Calculated properties

hybrid DFT (HSE06) gives PdVS$_2$ (No. 72) a theoretical band gap of 0.0 eV.

hybrid DFT (HSE06) predicts that La$_4$O$_3$Br$_4$ (No. 25) has a theoretical band gap of 1.2 eV.

DFT (r2SCAN) gives In$_6$SnBi (No. 123) a theoretical band gap of 0.0 eV.

hybrid DFT (HSE06) predicts that CsAuP$_2$S$_7$ (No. 15) has a theoretical band gap of 2.4 eV.

hybrid DFT (HSE06) gives Ba3LaTi4O12 (P4/mmm) a theoretical band gap of 0.0 eV.

DFT (r2SCAN) predicts that AgBi$_2$TeO$_8$ (No. 12) has a theoretical band gap of 0.0 eV.

hybrid DFT (HSE06) predicts that ScNi$_5$Sb (No. 123) has a theoretical band gap of 0.0 eV.

hybrid DFT (HSE06) gives Ac$_2$Pa$_2$O$_7$ (No. 227) a theoretical band gap of 1.0 eV.

hybrid DFT (HSE06) predicts that RbAmSe$_2$ (No. 166) has a theoretical band gap of 1.0 eV.

hybrid DFT (HSE06) predicts that ZrFeRu$_2$C (No. 123) has a theoretical band gap of 0.0 eV.

DFT (r2SCAN) gives Pb$_2$OsO$_5$ (No. 71) a theoretical band gap of 0.0 eV.

r²SCAN+rVV10 gives CsK$_2$OI (No. 123) a theoretical band gap of 0.8 eV.

hybrid DFT (HSE06) predicts that C$_7$H$_{10}$FO$_7$PS (No. 2) has a theoretical band gap of 5.4 eV.

hybrid DFT (HSE06) gives C14H18Cl2N2Pd (P-1) a theoretical band gap of 4.1 eV.

hybrid DFT (HSE06) predicts that KHg$_2$InS$_4$ (No. 23) has a theoretical band gap of 2.6 eV.

GW (G0W0@r²SCAN) predicts that Ag$_4$RhF$_7$ (No. 216) has a theoretical band gap of 2.5 eV.